Calculated properties

When Be4MgS2Se3 (No. 44) is calculated with HSE06, the calculated direct band gap is 3.509 eV.
We ran r2SCAN on AuCd2Zr (No. 123) (keeping the ZrAuIn2 lattice) and found that its lowest zone-center optical phonon frequency (negative if imaginary) is 44.42 cm⁻¹.
When In2SSb (No. 123) is calculated with WC (remark: doubtful), the average band velocity magnitude at E_F is 9.239 10⁵ m/s.
When NiSiSn2Sr (No. 107) is calculated with r2SCAN, the volumetric mass density is 6.237 g/cm^3, the mean nearest-neighbour distance is 2.591 Å, the length of lattice vector a is 4.580 Å, the unit-cell edge length c is 10.45 Å and the average Ni-site bond length (first coordination sphere) is 2.224 Å.
We ran PBEsol on O4SiTi (No. 88) and found that its V/N is 9 Å³/atom.
We ran optPBE-vdW on AgAl2CuS2Te2 (No. 5) and found that its reciprocal of the direction-averaged inverse hole effective mass is 0.769 m₀.
When TiSn2Se6 (C2/m) is calculated with r2SCAN+D3(BJ), the ΔH_f is -0.7 eV per atom.
We ran HSE06 on GaNiRuSc (No. 216) (remark: without LO-TO splitting) and found that its highest-frequency Γ mode without LO–TO splitting is 277 cm⁻¹.
When Ca4YScTe6 (C2/m) is calculated with r2SCAN+SOC, the DOS near E_F (about ±0.4 eV) is 0.444 states/eV per atom.
When CaIrO6Rh (No. 149) is calculated with MACE-MPA-0 (machine-learned potential) (remark: without LO-TO splitting), the highest-frequency Γ mode without LO–TO splitting is 596 cm⁻¹.
We ran r2SCAN on Pt3Cd (Pm-3m) (remark: without LO-TO splitting) and found that its highest-frequency Γ mode without LO–TO splitting is 187 cm⁻¹.
When Cd2ZnO3 (Cc) (at 5 GPa) is calculated with r2SCAN, the length of lattice vector a is 5.841 Å, the lattice parameter b is 10.43 Å, the unit-cell edge length c is 5.778 Å, the volumetric mass density is 6.670 g/cm^3, the mean nearest-neighbour distance is 2.018 Å and the minimum distance from Zn to its nearest neighbors is 1.941 Å.
When Na2O4Te (No. 121) is calculated with SevenNet-0+D3(BJ) (machine-learned potential), the bulk elastic modulus is 22 GPa.
When CoMo3Rh2 (No. 187) is calculated with PBEsol, the lowest zone-center optical phonon frequency (negative if imaginary) is 74.55 cm⁻¹.
When Cd2MgS3 (No. 119) (uniaxial ε_[001] = +1.5%, ε_⊥ = 0) is calculated with DD-r2SCANH, the calculated electronic band gap is 3.2 eV.
We ran r2SCAN on MgCu2SiTe4 (I-42m) and found that its lowest zone-center optical phonon frequency (negative if imaginary) is 52.76 cm⁻¹.
We ran HSE06 on Mg2Pb5S4Se3 (No. 160) and found that its calculated direct band gap is 1.110 eV and its reciprocal of the direction-averaged inverse hole effective mass is 0.204 m₀.
When As2BaSb (No. 12) is calculated with SCAN, the calculated electronic band gap is 0.4 eV.
We ran r2SCAN on CdO6PbY2 (No. 146) and found that its volumetric mass density is 6.864 g/cm^3, its mean nearest-neighbour distance is 2.198 Å, its length of lattice vector a is 5.735 Å, its unit-cell edge length c is 15.12 Å and its ⟨d⟩ from the Y site to its 6 NNs is 2.289 Å.
We ran PBEsol on AgAlTe2 (No. 115) (remark: doubtful) and found that its direction-averaged optical dielectric constant is 9.350, its average κ_L at 300 K is 3.198 W/(m K), its phonon thermal conductivity perpendicular to the c-axis at 300 K is 3.475 W/(m K), its c-axis component of the lattice thermal conductivity tensor at 300 K is 2.644 W/(m K), its direction-averaged lattice contribution to the thermal conductivity at 300 K with every element isotopically pure is 3.227 W/(m K) and its mean long-wavelength refractive index is 3.058.
When NbO4Rh (No. 109) is calculated with PBEsol (remark: without LO-TO splitting), the highest-frequency Γ mode without LO–TO splitting is 812 cm⁻¹.
When KZrAsO5 (C2/c) is calculated with PBEsol (remark: doubtful), the reciprocal of the direction-averaged inverse hole effective mass is 0.772 m₀.
We ran r2SCAN on Al4PdSi (No. 141) and found that its length of lattice vector a is 5.949 Å, its unit-cell edge length c is 11.78 Å, its volumetric mass density is 3.863 g/cm^3 and its mean nearest-neighbour distance is 2.544 Å.
When BaSnN2 (P4/nmm) is calculated with r2SCAN+rVV10, the calculated electronic band gap is 0.3 eV.
When InVO4 (Cmcm) (+1.6% uniaxial strain along [100], other dimensions held) is calculated with TASK, the calculated electronic band gap is 4.0 eV.
We ran r2SCAN on Bi2K4Zn (No. 166) and found that its volumetric mass density is 3.384 g/cm^3, its mean nearest-neighbour distance is 3.176 Å, its length of lattice vector a is 6.089 Å, its unit-cell edge length c is 29.33 Å and its mean nearest-neighbour (NN) separation for bismuth is 2.549 Å.
We ran PBEsol on K2GeSnBi2 (P3m1) (remark: doubtful: the gap is so narrow that the bands may be crossed or inverted) and found that its calculated direct band gap is 0.172 eV.
When 1T-PtTe2 is calculated with PBEsol+SOC, the DOS near E_F (about ±0.2 eV) is 0.446 states/eV per atom and the average band velocity magnitude at E_F is 5.002 10⁵ m/s.
When Fe2P (No. 140) is calculated with WC (remark: doubtful: it includes the strain energy of another functional's geometry), the ΔH_f is -0.3 eV per atom. Measurements on Fe2P (P-62m) find a formation enthalpy of -39 kcal/mol (298 K).
We ran r2SCAN on InLaN4Sc2 (No. 123) and found that its V/N is 14 Å³/atom.
When Pt2Ta (No. 71) is calculated with PET-OMAD-S (machine-learned potential), the bulk elastic modulus is 253 GPa.
We ran SevenNet-0 (machine-learned potential) on stannite-type Cu2GeS4Zn and found that its highest zone-center phonon frequency of the computed cell is 322.5 cm⁻¹.